Simulation summary

PBEsol gives Cd8SSe7 (P3m1) a lowest zone-centre optic mode frequency (negative when imaginary) of 17.00 cm-1, a directionally averaged lattice thermal conductivity κL at 300 K of 5.428 W/(m K), a phonon thermal conductivity κph in the plane normal to c at 300 K of 5.486 W/(m K), a lattice thermal conductivity in the c direction at 300 K of 5.313 W/(m K) and an average lattice thermal conductivity of the isotopically pure crystal at 300 K of 5.539 W/(m K). HISS predicts that Ag8Al (I4/mmm, no. 139) has a lowest zone-centre optic mode frequency (negative when imaginary) of 79.40 cm-1. HSE06 gives La2PdTe (R-3m) a lowest zone-centre optic mode frequency (negative when imaginary) of 61.06 cm-1. r2SCAN predicts that SnB2TiO6 (R-3, no. 148) has a lowest zone-centre optic mode frequency (negative when imaginary) of -81.83 cm-1, a direction-averaged optical dielectric constant of 5.332, a long-wavelength index of refraction (isotropic average) of 2.309 and a ne − no of -0.055. r2SCAN predicts that SrLa2Te2F4 (I4/mmm) has a lowest zone-centre optic mode frequency (negative when imaginary) of 61.80 cm-1. PET-OMAD-S+D3(BJ) (machine-learned potential) gives Mg2SCl2 (P-3m1, no. 164) a lowest zone-centre optic mode frequency (negative when imaginary) of 105.2 cm-1, a directionally averaged lattice thermal conductivity κL at 300 K of 6.814 W/(m K), a phonon thermal conductivity κph in the plane normal to c at 300 K of 9.387 W/(m K), a lattice thermal conductivity in the c direction at 300 K of 1.670 W/(m K) and an average lattice thermal conductivity of the isotopically pure crystal at 300 K of 6.986 W/(m K). PET-OMat-S (machine-learned potential) predicts that CuAgCdSnSe4 (I-4, no. 82) has a lowest zone-centre optic mode frequency (negative when imaginary) of 34.67 cm-1. LDA predicts that BiSbAs2 (R3m) (-1% uniaxial strain along [1-100]) has a lowest zone-centre optic mode frequency (negative when imaginary) of 50.91 cm-1. MACE-MPA-0 (machine-learned potential) gives Ba2PdAuP2 (P-6m2, no. 187) (at 6 GPa) a lowest zone-centre optic mode frequency (negative when imaginary) of 71.79 cm-1. PBEsol gives Ga5P3Sb2 (R3m, no. 160) a lowest zone-centre optic mode frequency (negative when imaginary) of 35.75 cm-1, a directionally averaged lattice thermal conductivity κL at 300 K of 17.09 W/(m K), a phonon thermal conductivity κph in the plane normal to c at 300 K of 20.23 W/(m K) and an average lattice thermal conductivity of the isotopically pure crystal at 300 K of 17.51 W/(m K). rVV10 gives Sn3Zn3Te5Se (Cm) a lowest zone-centre optic mode frequency (negative when imaginary) of 30.39 cm-1. r2SCAN+D3(BJ) gives TiPt3S6Te2 (P3m1, no. 156) a lowest zone-centre optic mode frequency (negative when imaginary) of -86.73 cm-1. HSE06 gives Sr3PdAs4 (Immm, no. 71) a lowest zone-centre optic mode frequency (negative when imaginary) of 39.21 cm-1. r2SCAN gives B2 IrAl (+0.75% biaxial strain in the (110) plane) a lowest zone-centre optic mode frequency (negative when imaginary) of 277.3 cm-1. PET-OMat-S (machine-learned potential) gives In7PAs6 (R3m, no. 160) a lowest zone-centre optic mode frequency (negative when imaginary) of 25.11 cm-1, a directionally averaged lattice thermal conductivity κL at 300 K of 17.57 W/(m K), a phonon thermal conductivity κph in the plane normal to c at 300 K of 17.47 W/(m K), a lattice thermal conductivity in the c direction at 300 K of 17.79 W/(m K) and an average lattice thermal conductivity of the isotopically pure crystal at 300 K of 17.60 W/(m K). r2SCAN gives ScZrSi2As2 (P4mm, no. 99) a lowest zone-centre optic mode frequency (negative when imaginary) of 75.94 cm-1.